Calculated properties

bixbyite indium oxide, zinc at the indium position (ZnIn), charge +1, spin 1, on the In site with 6 O at a mean 2.19 Å, about C2 symmetry, nucleus: In with 6 O at 2.12 to 2.27 Å, 2.27 Å from the atom with the most spin, mean of 2 alike
functional: HSE06
remark: a lower, rearranged state exists
¹¹⁵In nuclear quadrupole coupling constant: 186 MHz
η<sub>Q</sub>: 0.49
local spin population from Voronoi analysis: -0.005 electrons
N<sub>s</sub>↑ − N<sub>s</sub>↓ in the atom's PAW sphere: -0.002 electrons
PAW-sphere p spin population of the atom: -0.005 electrons
d-projected spin magnetization within the atom's PAW sphere: -0.001 electrons

InGaZnO4 (space group P2/m), Al on Ga's site next to Zn on Ga's site, Ga and Zn ordered in rows, charge 0, spin 1/2, about Cs symmetry, nucleus: In with 6 O at 2.15 to 2.27 Å, 3.12 Å from the atom with the most spin
functional: HSE06
¹¹⁵In nuclear quadrupole coupling constant: 198 MHz
η<sub>Q</sub>: 0.54
local spin population from Voronoi analysis: -0.003 electrons
N<sub>s</sub>↑ − N<sub>s</sub>↓ in the atom's PAW sphere: -0.001 electrons
PAW-sphere p spin population of the atom: -0.002 electrons